Simulation summary

* In5GaSn4 (P4/mmm): r²SCAN N(E<sub>F</sub>) with SOC 0.50 per eV per atom
* tetragonal O4 Po1 Pt2 (I4<sub>1</sub>/a): r²SCAN N(E<sub>F</sub>) with SOC 0.52 per eV per atom